Calculated properties

compound  symmetry  functional  calculated band gap [eV]
ScYSe3  Pnma  DD-r2SCANH with spin-orbit coupling  2.19